DFT results

Calculations on Pd5PtGa2 [Pbam] with r²SCAN yield an imaginary part of the interband dielectric function at 3 eV of 14 and an imaginary part of the interband dielectric function at 5 eV of 6.5.